We ran DFT-r2SCAN on La2ZrFe9 (space group R-3m) and found that its plasma frequency is 3.18 eV, its Fermi velocity vF (rms) is 2.75 ×10⁵ m/s, its resistivity–mean free path product (ρλ) is 15.4 ×10⁻¹⁶ Ω m², its smallest intraband plasma frequency is 2.92 eV, its ωp,max is 3.30 eV and its figure of merit ρλ along the optimal transport axis is 13.3 ×10⁻¹⁶ Ω m².

We ran DFT-r2SCAN on VCo2Zn (space group P4/mmm) and found that its plasma frequency is 3.30 eV, its Fermi velocity vF (rms) is 2.83 ×10⁵ m/s, its resistivity–mean free path product (ρλ) is 14.6 ×10⁻¹⁶ Ω m², its smallest intraband plasma frequency is 3.18 eV, its ωp,max is 3.55 eV and its figure of merit ρλ along the optimal transport axis is 12.8 ×10⁻¹⁶ Ω m².

We ran DFT-r2SCAN on LaMgIrO6 (space group P312) and found that its plasma frequency is 1.14 eV, its Fermi velocity vF (rms) is 1.25 ×10⁵ m/s, its resistivity–mean free path product (ρλ) is 50.9 ×10⁻¹⁶ Ω m², its smallest intraband plasma frequency is 1.03 eV, its ωp,max is 1.34 eV and its figure of merit ρλ along the optimal transport axis is 37.0 ×10⁻¹⁶ Ω m².

When TiTaMo (space group Cmcm) is calculated with DFT-r2SCAN, the plasma frequency is 4.95 eV, the Fermi velocity vF (rms) is 4.00 ×10⁵ m/s, the resistivity–mean free path product (ρλ) is 8.84 ×10⁻¹⁶ Ω m², the smallest intraband plasma frequency is 3.61 eV, the ωp,max is 5.68 eV and the figure of merit ρλ along the optimal transport axis is 6.45 ×10⁻¹⁶ Ω m².

When ScMoMn4 (space group F-43m) is calculated with DFT-r2SCAN, the plasma frequency is 1.67 eV, the Fermi velocity vF (rms) is 1.32 ×10⁵ m/s and the resistivity–mean free path product (ρλ) is 24.9 ×10⁻¹⁶ Ω m².

We ran DFT-r2SCAN on Hf4C2Sb (space group Cmcm) and found that its plasma frequency is 2.97 eV, its Fermi velocity vF (rms) is 4.64 ×10⁵ m/s, its resistivity–mean free path product (ρλ) is 27.1 ×10⁻¹⁶ Ω m², its smallest intraband plasma frequency is 2.27 eV, its ωp,max is 3.70 eV and its figure of merit ρλ along the optimal transport axis is 17.5 ×10⁻¹⁶ Ω m².

We ran DFT-r2SCAN on TiTa3C2As2 (space group P3m1) and found that its plasma frequency is 4.23 eV, its Fermi velocity vF (rms) is 6.18 ×10⁵ m/s, its resistivity–mean free path product (ρλ) is 17.7 ×10⁻¹⁶ Ω m², its smallest intraband plasma frequency is 4.05 eV, its ωp,max is 4.57 eV and its figure of merit ρλ along the optimal transport axis is 15.4 ×10⁻¹⁶ Ω m².

When PuICl (space group P3m1) is calculated with r2SCAN+rVV10, the plasma frequency is 0.85 eV, the Fermi velocity vF (rms) is 1.04 ×10⁵ m/s, the resistivity–mean free path product (ρλ) is 82.6 ×10⁻¹⁶ Ω m², the smallest intraband plasma frequency is 0.17 eV, the ωp,max is 1.04 eV and the figure of merit ρλ along the optimal transport axis is 56.5 ×10⁻¹⁶ Ω m².

We ran DFT-r2SCAN on Hf4GeC2 (space group Cmcm) and found that its plasma frequency is 3.49 eV, its Fermi velocity vF (rms) is 4.72 ×10⁵ m/s, its resistivity–mean free path product (ρλ) is 19.6 ×10⁻¹⁶ Ω m², its smallest intraband plasma frequency is 2.80 eV, its ωp,max is 4.24 eV and its figure of merit ρλ along the optimal transport axis is 13.4 ×10⁻¹⁶ Ω m².

When Ba2AlIr3O12 (space group R-3m) is calculated with DFT-r2SCAN, the plasma frequency is 0.38 eV, the Fermi velocity vF (rms) is 1.03 ×10⁵ m/s, the resistivity–mean free path product (ρλ) is 402 ×10⁻¹⁶ Ω m², the smallest intraband plasma frequency is 0.13 eV, the ωp,max is 0.46 eV and the figure of merit ρλ along the optimal transport axis is 288 ×10⁻¹⁶ Ω m².

We ran DFT-r2SCAN on HfNi6Si4 (space group P-6m2) and found that its plasma frequency is 3.15 eV, its Fermi velocity vF (rms) is 2.44 ×10⁵ m/s, its resistivity–mean free path product (ρλ) is 15.0 ×10⁻¹⁶ Ω m², its smallest intraband plasma frequency is 2.92 eV, its ωp,max is 3.57 eV and its figure of merit ρλ along the optimal transport axis is 11.5 ×10⁻¹⁶ Ω m².

When Rb2AgPdF6 (space group Fm-3m) is calculated with DFT-r2SCAN, the plasma frequency is 1.94 eV, the Fermi velocity vF (rms) is 4.28 ×10⁵ m/s, the resistivity–mean free path product (ρλ) is 59.0 ×10⁻¹⁶ Ω m² and the current spin polarization is 100 %.

We ran DFT-r2SCAN on MgPd8 (space group I4/mmm) and found that its plasma frequency is 5.36 eV, its Fermi velocity vF (rms) is 3.55 ×10⁵ m/s, its resistivity–mean free path product (ρλ) is 7.66 ×10⁻¹⁶ Ω m², its smallest intraband plasma frequency is 5.27 eV, its ωp,max is 5.55 eV and its figure of merit ρλ along the optimal transport axis is 7.34 ×10⁻¹⁶ Ω m².

We ran DFT-r2SCAN on ZrPd3In2 (space group P4/mmm) and found that its plasma frequency is 4.64 eV, its Fermi velocity vF (rms) is 7.51 ×10⁵ m/s, its resistivity–mean free path product (ρλ) is 17.8 ×10⁻¹⁶ Ω m², its smallest intraband plasma frequency is 2.69 eV, its ωp,max is 5.36 eV and its figure of merit ρλ along the optimal transport axis is 13.4 ×10⁻¹⁶ Ω m².

We ran DFT-r2SCAN on Cu3Au12Zn (space group P4/mmm) and found that its plasma frequency is 6.98 eV, its Fermi velocity vF (rms) is 10.3 ×10⁵ m/s, its resistivity–mean free path product (ρλ) is 10.8 ×10⁻¹⁶ Ω m², its smallest intraband plasma frequency is 6.89 eV, its ωp,max is 7.02 eV and its figure of merit ρλ along the optimal transport axis is 10.6 ×10⁻¹⁶ Ω m².

We ran DFT-r2SCAN on InGa4Al (space group C2/m) and found that its plasma frequency is 7.01 eV, its Fermi velocity vF (rms) is 11.2 ×10⁵ m/s, its resistivity–mean free path product (ρλ) is 11.9 ×10⁻¹⁶ Ω m², its smallest intraband plasma frequency is 5.76 eV, its ωp,max is 7.60 eV and its figure of merit ρλ along the optimal transport axis is 10.2 ×10⁻¹⁶ Ω m².